According to rev-vdW-DF2, NH3 adsorbed on Ir(111) precovered with 2.9 PF3 per nm² (1.03 nm² cell) has a nearest-neighbour N_ads–Ir_surf distance of 2.15 Å and a maximum N–H bond distance in the adsorbate of 1.03 Å.